- amorphous germanium-tellurium-selenium (37 at.% Ge, 29 at.% Te and 34 at.% Se): r2SCAN with HSE06's shift (remark: a learned potential made the glass; this method failed a lab check: Tauc gap, between like materials) calculated optical gap E_opt from Tauc extrapolation 0.928 eV
- amorphous germanium-selenium-sulfur (5 at.% Ge, 35 at.% Se and 60 at.% S): r2SCAN with HSE06's shift (remark: a learned potential made the glass; this method failed a lab check: Tauc gap, between like materials) calculated optical gap E_opt from Tauc extrapolation 2.05 eV
- amorphous Y48Zr23Al16Hf13 oxynitride with 35% N: r²SCAN (remark: a learned potential made the glass) ε(0) 21.2
- amorphous In-Sn-Ge-O (cation ratio In:Sn:Ge = 59:24:17): r2SCAN+rVV10 (remark: a learned potential made the glass) ρ 6.457 g/cm³, Young's modulus 112 GPa, average cation coordination 5.59, average bond length 2.090 angstrom, formation energy per atom -1.78 eV/atom
- amorphous tin-indium-tellurium-selenium (11 at.% Sn, 7 at.% In, 6 at.% Te and 76 at.% Se): r2SCAN+rVV10 (remark: a learned potential made the glass) ρ 4.813 g/cm³, Young's modulus 17.6 GPa, average coordination number 2.57, average bond length 2.548 angstrom, formation energy per atom -0.144 eV/atom
- amorphous indium-tellurium (16 at.% In and 84 at.% Te): r2SCAN with HSE06's shift (remark: a learned potential made the glass) refractive index at a wavelength of 1550 nm 4.602
- amorphous indium-germanium-sulfur (12 at.% In, 23 at.% Ge and 65 at.% S): r²SCAN (remark: a learned potential made the glass) ε(0) 9.06
- amorphous germanium-tellurium (49 at.% Ge and 51 at.% Te): r2SCAN+rVV10 (remark: a learned potential made the glass) ρ 5.556 g/cm³, Young's modulus 31.5 GPa, average coordination number 3.00, formation energy per atom 0.0627 eV/atom
- amorphous In93Hf7 oxide: r²SCAN (remark: a learned potential made the glass) ε(0) 16.6
- amorphous Si-La-O (cation ratio Si:La = 73:27): r2SCAN+rVV10 (remark: a learned potential made the glass) ρ 3.571 g/cm³, Young's modulus 68.5 GPa, average cation coordination 4.75, average bond length 1.967 angstrom, formation energy per atom -3.20 eV/atom
- amorphous Ga30Ge25As15Se30: r²SCAN (remark: a learned potential made the glass) ε(0) 17.3
- amorphous In55Hf23Sn22 oxide: r²SCAN (remark: a learned potential made the glass) ε(0) 15.7
- amorphous Hf69Si12Al11Nb8 oxide: r2SCAN+rVV10 (remark: a learned potential made the glass) ρ 7.575 g/cm³, Young's modulus 136 GPa, average cation coordination 5.92, average bond length 2.036 angstrom, formation energy per atom -3.49 eV/atom
- amorphous ITZO (In:Sn:Zn = 62:24:14): r2SCAN+rVV10 (remark: a learned potential made the glass) ρ 6.686 g/cm³, Young's modulus 109 GPa, average cation coordination 5.52, average bond length 2.117 angstrom, formation energy per atom -1.74 eV/atom
- amorphous arsenic-selenium-sulfur (37 at.% As, 24 at.% Se and 39 at.% S): r2SCAN with HSE06's shift (remark: a learned potential made the glass; this method failed a lab check: Tauc gap, between like materials) calculated optical gap E_opt from Tauc extrapolation 1.86 eV
- amorphous Zr-Si-Hf-La-O (cation ratio Zr:Si:Hf:La = 41:28:23:8): r2SCAN+rVV10 (remark: a learned potential made the glass) ρ 5.590 g/cm³, Young's modulus 102 GPa, average cation coordination 5.76, average bond length 2.064 angstrom, formation energy per atom -3.47 eV/atom
- amorphous iron-zirconium-boron (75 at.% Fe, 13 at.% Zr and 12 at.% B): r²SCAN (remark: a learned potential made the glass) ρ 7.303 g/cm³, average bond length 2.601 angstrom, formation energy per atom 0.0351 eV/atom
- amorphous Al/Si-doped HfO₂ (18 cation % Al and 5 cation % Si): r2SCAN+rVV10 (remark: a learned potential made the glass) ρ 8.143 g/cm³, Young's modulus 150 GPa, average cation coordination 5.96, average bond length 2.047 angstrom, formation energy per atom -3.59 eV/atom
- amorphous Si52La29Zr19 oxynitride with 35% N: r²SCAN (remark: a learned potential made the glass) ε(0) 16.2
- amorphous Si58Al42 oxynitride with 34% N: r2SCAN with HSE06's shift (remark: a learned potential made the glass) calculated optical gap E_opt from Tauc extrapolation 5.17 eV, refractive index at a wavelength of 633 nm 1.751
- amorphous SbS₄: r2SCAN+rVV10 (remark: a learned potential made the glass) ρ 3.058 g/cm³, Young's modulus 14.7 GPa, average bond length 2.308 angstrom, formation energy per atom -0.0333 eV/atom
- amorphous SiTe₄: r2SCAN with HSE06's shift (remark: a learned potential made the glass; this method failed a lab check: Tauc gap, between like materials) calculated optical gap E_opt from Tauc extrapolation 0.891 eV
- amorphous antimony-tellurium-selenium (49 at.% Sb, 24 at.% Te and 27 at.% Se): r2SCAN with HSE06's shift (remark: a learned potential made the glass; this method failed a lab check: Tauc gap, between like materials) calculated optical gap E_opt from Tauc extrapolation 0.696 eV
- amorphous Si78Y16Ca6 oxynitride with 59% N: r2SCAN+rVV10 (remark: a learned potential made the glass) ρ 3.334 g/cm³, Young's modulus 161 GPa, average cation coordination 4.59, average bond length 1.928 angstrom, formation energy per atom -1.98 eV/atom